Simulation summary

Q: What does DD-PBE0 on HSE06 geometries give for an As–C defect pair (As$_{Si}$–C$_{i}$) in diamond cubic Si [Fd$\bar{3}$m, cubic] (charge 0, spin 1/2, about Cs symmetry, nucleus: Si with 4 Si at 2.35 to 2.36 Å, 3.32 Å from the atom with the most spin, mean of 2 alike) (remark: sensitive to the k-mesh)?
A: The net spin on the atom (in its Voronoi cell) is 0.034 electrons.